r2SCAN+rVV10 gives cesium iodide (CsI7) [Cmcm] a ρ_calc of 4.22 g/cm^3, an energy relative to competing phases of 99 meV/atom and a cohesion energy of 1.75 eV atom⁻¹. r2SCAN+rVV10 gives InAsSe3 [Cmc21] a ρ_calc of 5.74 g/cm^3, an energy relative to competing phases of 4 meV/atom and a cohesion energy of 3.16 eV atom⁻¹.